First-principles data

With r2SCAN+SOC, we obtain for an Al-for-Zn substitution in AgZnGa in No. 107 (1/9 substitution) a density of states within about 0.4 eV of the Fermi level of 0.236 states/eV per atom. Calculations on Ti2Nb2CN3 in P4/mmm with HSE (remark: doubtful: it includes the strain energy of another functional's geometry) yield an energy of formation of -1.3 eV per atom.